Computed values

- MgAl2O4 (space group Imma), Si(Al) (6-fold site), site fraction 1/8: DFT-r2SCAN (remark: doubtful: the cell isn't fully relaxed) energy of substitution 5.0 eV